DFT results

## C3Nb2Ta (I4/mmm), neutral missing C atom (next to 2 Nb and 4 Ta), 30-atom simulation cell
PBE results
density of states within about 0.4 eV of the Fermi level: 0.385 states/eV per atom

## delta′-dititanium nitride (I41/amd), neutral missing N atom, 30-atom simulation cell
PBE results
density of states within about 0.4 eV of the Fermi level: 0.613 states/eV per atom

## NbO8Ti2W (Immm)
PBEsol results
density of states within about 0.4 eV of the Fermi level: 0.510 states/eV per atom

## C5GeSi5Sn (P3m1), Ga replacing Si (site 1 of 5), 1/20 substitution
vdW-DF-C09 results
density of states within about 0.4 eV of the Fermi level: 0.091 states/eV per atom

## AgLi3 (Fm-3m), neutral missing Ag atom, 32-atom simulation cell
WC results
density of states within about 0.4 eV of the Fermi level: 0.368 states/eV per atom

## Sr4Al3GaGe4 (P-6m2)
r²SCAN results
density of states within about 0.4 eV of the Fermi level: 0.378 states/eV per atom

## HfTiSi4 (Amm2)
PBE results
density of states within about 0.4 eV of the Fermi level: 0.275 states/eV per atom

## As2GaIn2Sb (P3m1)
PBEsol results
density of states within about 0.4 eV of the Fermi level: 0.097 states/eV per atom